AlN(0001) with three NH2 and one NH3 per four outermost Al atoms, one on each, O atom (in C5HF6O2, which has no bond to the surface; bonded to C; accepting an H bond from N; one of 2 alike) of reacted hexafluoroacetylacetone (enol) (split into C5HF6O2 (with no bond to the surface) and H (on N)), coverage 1.00 per nm² / HSE06 ΔSCF on r2SCAN+rVV10 geometries (remark: not checked against measurements; the slab has an unscreened polarization field; other products may be lower) / core-level O 1s binding-energy shift (relative to O bonded to C in gaseous Hhfac) -4.04 eV
intermediate of the gas-phase ligand exchange Ru(Me-amd)2(CO)2 + BH3 → RuH(Me-amd)(CO)2 + BH2N(C(CH3)(NCH3))(CH3), singlet, with both the old and the new bonds; Me-amd: N,N'-dimethylacetamidinate / ωB97X-D3(BJ) / B–N distance (bond formed in the reaction) 1.55 Å / Mayer bond order of the B–N bond formed in the reaction 0.83
melt-quenched amorphous InGaZnO4 (quench rate 270 K/ps), O atom (bonded to 2 Ga and 1 Zn; 2.21 Å from the defect) at interstitial H (charge +1; as a hydroxyl; nearest metals Zn at 2.5 Å, Zn at 2.5 Å, In at 2.7 Å, Ga at 3.0 Å and Ga at 3.0 Å) / r2SCAN (remark: not checked against measurements; a learned potential made the glass; without the cell's charged background, about 0.2 eV higher per unit of positive charge; with the core hole its sign may differ) / ΔEB(O 1s, initial state) with respect to the pristine-film O average 0.26 eV / initial-state O 1s core-level shift (CLS) from the same atom's binding energy in the pristine structure 0.31 eV
clean Mo(110) surface, surface Mo atom (bonded to 10 Mo, and to Cl of the adsorbate; level with the adsorbate-free surface's top heavy atom; one of 2 alike) beside reacted MoO2Cl2 (split into ClMo (on Mo), 2 × O (on Mo) and Cl (on Mo)), coverage 0.89 per nm² / r2SCAN+rVV10 (remark: other products may be lower) / shortest Mo-Mo bond distance 2.60 Å / longest Mo–Mo bond length 3.19 Å / d(Mo–Cl_ads) 2.57 Å
Nb [#229], exchange of a solute Mo atom with a neighboring Nb vacancy, 2.86 Å jump with fractional vector 0.5, 0.5, 0.5 / RPBE (remark: not checked against measurements) / activation barrier for the jump 0.87 eV
bare Ge(001)-2×1 surface, reaction SiH3Cl(g) → SiH2Cl* + H* (dissociative adsorption) at the two atoms of one dimer (bare Ge and bare Ge), 2.56 nm² cell / transition-state theory on RPBE//r2SCAN+rVV10 (remark: r2SCAN+rVV10 missed its lab check on barriers) / log rate (base 10, s⁻¹ per free site) with the gas at 1 Torr as the initial state, at 300 °C -4.1 / log rate (base 10, s⁻¹ per free site) with the gas at 1 Torr as the initial state, at 400 °C -3.2 / log rate (base 10, s⁻¹ per free site) with the gas at 1 Torr as the initial state, at 500 °C -2.5
TiN(100) + 16.8 Cl/nm² (adsorbed on the bare surface), removal of one surface atom as TiCl4(g), 0.71 nm² cell / RPBE//r2SCAN+rVV10 (remark: not checked against measurements; a rebuilt layer, which a real surface needn't reach; an upper bound; the slab may be too thin) / energy of removal at the most favourable site found, using surface ligands where any are needed -1.48 eV
hydroxylated (-111) surface of monoclinic HfO2 with 2.3 terminal OH/nm² and 2.3 bridging OH/nm², band of the O-H stretch of hydrogen-bonded OH bonded to two Hf (one mode per cell) at the reacting site after the step O-H* + SiMe2(NMe2)2 → O-SiMe2(NMe2)* + HNMe2, 1.3 nm² cell / PBEsol (remark: the product may have lower forms) / avg. bond length (stretching bonds) 0.992 Å
AlAs, Zn-on-Al substitution, charge -1 / r2SCAN / nearest-neighbor Zn–As distance (4 As atoms) 2.45 Å / stretching force constant between zinc and each of its 4 nearest arsenic atoms 4.3 eV/Å²
stack of monoclinic HfO2(010) between W(110) electrodes / r2SCAN (remark: one small model of the interface) / sheet density of Bader electrons gained by the electrode -1.70 per nm²
BaZnGe [#194], r2SCAN structure / LAK / (ρ₀λ)_a, constant mean free path 66.8 ×10⁻¹⁶ Ω m² / ρ₀λ product along c (constant mean free path approximation) 153 ×10⁻¹⁶ Ω m² / resistivity times electron mean free path (same λ for all states, from the directional mean of the conductivity) 82.3 ×10⁻¹⁶ Ω m²
gaseous SiMe3Br, name: bromotrimethylsilane / CCSD(T)//ωB97X-D3(BJ) (remark: not checked against measurements) / IE_v 10.19 eV / AIE 9.81 eV
S substituting for Si at the coincidence interface of tetragonal MoSi2(110) with Ti(0001), one solute atom per 0.71 nm², matched at 4:9 surface cells, rotated by 0.1°, Ti strained by 2.8% and 2.5% / RPBE (remark: the same calculation in r2SCAN missed its lab check; an idealized interface, with no sites tried inside the Ti; a lower structure may exist; a lower, rearranged form isn't counted; the conductor would break within itself first) / effect of solute on work of separation, per solute atom, Rice-Wang (positive = cohesion-enhancing, negative = embrittling), MoSi2-side fracture surface carrying the solute -0.88 eV
amorphous SiO2 with 4.1 OH per nm², RuO4 adsorbed on a full inhibitor layer of HCOOH (bound by HCOOH + OH* → CHO2* + H2O; 4.1 per nm²), less one molecule per cell,, 1.45 nm² cell / r2SCAN+rVV10 (remark: not checked against measurements; one patch of a glass that a learned potential made; the slab has a lower form) / molecular E_ads, negative for exothermic adsorption -0.72 eV
Si(100)-(2×1) with H-Si-Si-H surface dimers (one H per dimer atom), reaction [C4H10O3P]* + Ru(tmm)(CO)3 → [C4H10O3P]Ru(tmm)(CO)2* + CO (Ru(tmm)(CO)3 = tricarbonyl(trimethylenemethane)ruthenium) at a full inhibitor layer of butylphosphonic acid (bound by BuPO3H2 + H* → PC4H10O3* + H2; 5.1 per nm²), 1.18 nm² cell, gas at 10 Pa / transition-state theory on rev-vdW-DF2//r2SCAN+rVV10 (remark: not checked against measurements; from a constrained structure, not a true saddle; the final products' energy is unknown; with estimated vibrations) / log10 of the site-normalized net reaction rate in s⁻¹ at 150 °C, with competing channels neglected -67.7 / log10 of the site-normalized net reaction rate in s⁻¹ at 250 °C, with competing channels neglected -54.6 / log10 of the site-normalized net reaction rate in s⁻¹ at 350 °C, with competing channels neglected -45.7
aqueous reaction of HF with Si(NH2)F2–N(SiH3)2 (a molecular model of silicon nitride) to cleave the Si–N linkage, 3 further explicit waters, etchant at 1 mol/L, associative path / ωB97M-V/C-PCM//B3LYP-D4 (remark: this method missed its lab check) / relative Gibbs energy of the pre-reactive complex (25 °C, separated reactants as zero) 32.6 kJ/mol / ΔG_TS1 vs. isolated reactants (Si–F bond making plus 4 H transfers, T = 25 °C) 42.1 kJ/mol / Gibbs free energy of the first intermediate (adduct) relative to the separated reactants at 25 °C -27.0 kJ/mol / free energy of the second transition state (formation of the Si–O bond) relative to the isolated reactants at 25 °C -23.3 kJ/mol / relative free energy at 25 °C of the adduct formed as the second intermediate, with the sum of the isolated reactants set to zero -41.6 kJ/mol / ΔG(TS3, 3 H transfers) vs. separated reactants at 25 °C -2.5 kJ/mol
MoRhP [#62], r2SCAN structure, axes b < a < c / HSE06 + Boltzmann transport with a constant mean free path (remark: the same calculation in r2SCAN missed its lab check; the mean Hall coefficient's sign depends on the scattering that is assumed; so anisotropic that a polycrystal's value can lie far from the mean) / low-field ordinary Hall constant at 295 K for a field applied along the a direction (positive if hole-like) 12.4 ×10⁻¹⁰ m³/C / initial slope dρ_H/dB of the ordinary Hall resistivity for B ∥ b at 295 K (negative if electron-like) -32.9 ×10⁻¹⁰ m³/C / low-field ordinary RH (295 K, H ∥ c) -10.0 ×10⁻¹⁰ m³/C / 295 K ordinary Hall coeff. (low field, avg. over directions, − for electrons, + for holes) -10.2 ×10⁻¹⁰ m³/C
amorphous In-Zn oxide (In:Zn = 5:1), O atom (bonded to 3 In; 2.79 Å from the defect) at an O vacancy holding two H (charge +2; as one H on metal and a hydroxyl; the missing O was bonded to 3 In; nearest metals In at 2.1 Å, In at 2.1 Å, In at 2.3 Å, In at 3.4 Å and In at 3.6 Å) / r2SCAN (remark: such values missed their lab check; a learned potential made the glass; includes a lasting rearrangement of the glass) / ¹⁷O quadrupolar coupling constant C_Q 5.51 MHz / asymmetry ηQ of the quadrupole coupling tensor 0.17
gas-phase reaction P(CH3)3 → P(CH3)2 + CH3 / rev-vdW-DF2//PBE0-D3(BJ) / molar enthalpy of reaction at 298 K 301.3 kJ/mol
In-Ga-Zn oxide (amorphous, 2:1:2 metal atomic ratio), O atom (neighbours Zn at 2.00 Å (which has 4 O), Zn at 2.02 Å (4 O), In at 2.18 Å (5 O), In at 2.25 Å (6 O); 2.7 Å from the defect) at an O vacancy (charge 0; the missing O was bonded to 2 Ga and 1 Zn; nearest metals Ga at 1.4 Å, Ga at 1.7 Å, Zn at 2.0 Å, Zn at 3.0 Å and In at 3.2 Å) / HSE06 on r2SCAN geometries (remark: such values missed their lab check; a learned potential made the glass) / ¹⁷O quadrupolar coupling constant C_Q 2.74 MHz / asymmetry ηQ of the quadrupole coupling tensor 0.44
gaseous SbH3, name: antimony trihydride / r2SCAN-D4//ωB97X-D3(BJ) (remark: not checked against measurements; the ion is at best metastable) / AEA -0.48 eV / first VDE of the corresponding monoanion 0.68 eV
isolated neutral K–Bi atom pair, lowest electronic state found, spin-unrestricted / scalar-relativistic r2SCAN / number of spin-up minus spin-down electrons with the atoms 2.2 Å apart 0.00 / number of spin-up minus spin-down electrons with the atoms 2.4 Å apart 2 / number of spin-up minus spin-down electrons with the atoms 2.6 Å apart 2 / number of spin-up minus spin-down electrons with the atoms 2.8 Å apart 2 / number of spin-up minus spin-down electrons with the atoms 3 Å apart 2
GaN, vacancy–O complex (V_{Ga}–O_{N}), charge -2, atom: O with 3 Ga at 1.89 to 1.90 Å, part of the defect / r2SCAN ΔSCF (remark: such values missed their lab check) / O 1s core-level shift with respect to O_N in the +1 charge state -1.93 eV / initial-state component of the O 1s XPS chemical shift, referenced to oxygen substituting for nitrogen in the +1 charge state -2.24 eV / final-state component of the O 1s CLS (vs. O_N with q = +1) 0.31 eV
gas-phase DEA reaction CFBrI2 + e⁻ → CFI2⁻ + Br / CCSD(T)//ωB97X-D3(BJ) (remark: not checked against measurements) / thermochemical reaction threshold ΔE(0 K) -0.08 eV